F<sub>4</sub>MnNi (space group Cmmm, orthorhombic), neutral vacancy on the fluorine sublattice (VF) (next to 1 Mn and 2 Ni), simulation box of 24 atoms; DFT (PBEsol); average outward breathing displacement of the defect's nearest neighbours: 0.004 Å; largest displacement of a host atom: 0.102 Å
Hf2CSn MAX phase (space group P63/mmc), neutral Hf-on-Sn antisite, 32-atom cell; DFT (r2SCAN); average outward breathing displacement of the defect's nearest neighbours: 0.012 Å; largest displacement of a host atom: 0.057 Å